Calculated properties

formula; symmetry; method; result
Ba₂IrN₂Pt; Pmmm; r2SCAN; "plasma frequency ωp 4.69 eV; root-mean-square Fermi velocity 7.86 ×10⁵ m/s; ρλ 18.0 ×10⁻¹⁶ Ω m²; plasma frequency along the direction where it is lowest 1.71 eV; largest principal plasma frequency 5.85 eV; ρ × λ (best axis) 12.5 ×10⁻¹⁶ Ω m²"
AuI₆Li; P-1; r²SCAN + SOC; Eg (r2SCAN+SOC) 0.81 eV
CrLaS₃; Pnma; r2SCAN; "B/G 1.74; longitudinal speed of sound 5.74 km s⁻¹; speed of sound (transverse waves) 3.27 km s⁻¹; Debye-averaged speed of sound 3.64 km s⁻¹; characteristic Debye temperature Θ 400 K; minimum phonon thermal conductivity 0.93 W/m·K"
AgNi₆Y₁₂; Im-3; r2SCAN; "plasma frequency ωp 1.24 eV; root-mean-square Fermi velocity 1.31 ×10⁵ m/s; ρλ 46.9 ×10⁻¹⁶ Ω m²; spin polarization of the current -8 %"
AgGa₂Sr₈; Cm; r2SCAN; mean atomic volume 42.5 Å3/atom
Ca2LuRuO6; P21/c; r2SCAN; "hole effective mass along the b axis 3.1 m₀; hole eff. mass (12° from a) 4.9 m₀; hole effective mass at 12° from the normal to the ab plane 8.0 m₀"
Ga₂PdY₂; P4/mbm; r2SCAN; enthalpy of formation -0.80 eV atom⁻¹
AgBiF4; I41md; r²SCAN shifted to the HSE06 gap; "energy at which direct absorption first reaches 1 per micrometre 4.93 eV; theoretical energy difference ΔE (absorption onset minus band gap) 0.15 eV; energy at which direct absorption first reaches 10 per micrometre 5.44 eV; direct contribution to the absorption coefficient at 589 nm 0.00 per μm; limiting efficiency of a 0.5-micrometre-thick solar cell based on the direct absorption spectrum 0.0 %"
AuInNi₂; P4/mmm; r2SCAN; density of states at the Fermi energy including spin-orbit interaction 0.25 per eV per atom
AlHf₂Mn₃; P6₃/mmc; r2SCAN; magnetic moment 0.00 μB/atom
Ga₂MnS₂Se₂; P1; r2SCAN; electron effective mass 1.40 m₀
ScZr2B6; P6/mmm; r2SCAN; "principal component of the electric field gradient at the scandium site 1.34 ×10²¹ V/m²; (Vxx − Vyy)/Vzz at the Sc site 0.00; Sc quadrupolar coupling constant CQ (absolute value) 7.14 MHz; highest zero-field quadrupole resonance frequency of the Sc nuclei 1.53 MHz; principal component of the electric field gradient at the zirconium site 4.12 ×10²¹ V/m²; (Vxx − Vyy)/Vzz at the Zr site 0.00"